Computed values

Formula & Space group & Method & Remark & ΔE_mix vs. C2/m Y6SiTe3Se2 and C2/m Y6GeTe3Se2 [meV/atom] \\
\hline
monoclinic Y12SiGeTe6Se4 & C2/m & BEEF-vdW & doubtful: it includes the strain energy of another functional's geometry & -0.175 \\